compound & space group & functional & remark & energy relative to the composition-weighted average of SiC and GeC in their P63mc forms [meV atom⁻¹] \\
\hline
ordered Si$_{0.25}$Ge$_{0.75}$C & Cm, No. 8 & BEEF-vdW & doubtful: it includes the strain energy of another functional's geometry & 11.60 \\